Na-for-Cu substitution in amorphous Cu50Ta50 (avg. over sites) was studied in PBEsol on r2SCAN geometries (remark: the same calculation in r2SCAN missed its lab check; a learned potential made the glass; only 1 site gave a value; sites were chosen for an easy hop of the host's atom), where its difference in vacancy-mediated diffusion activation energy from Cu self-diffusion, taken as barrier difference less vacancy binding energy equals -0.54 eV.